Q: What does DFT-r2SCAN give for tetragonal RbCuAlN2 (P-4m2, #115)?
A: The magnetization M is 0.2 μ_B/atom.

Task: estimate the DFT-PBE result for orthorhombic La2Au3Sb (Pmm2, #25).
Answer: cell length a 3.989 angstrom, cell parameter along the b axis 4.634 angstrom, length of lattice vector c 8.439 angstrom, crystallographic density Dx 10.54 g/cm³, mean nearest-neighbour (NN) spacing 2.933 angstrom and minimum distance from Sb to its nearest neighbors 2.743 angstrom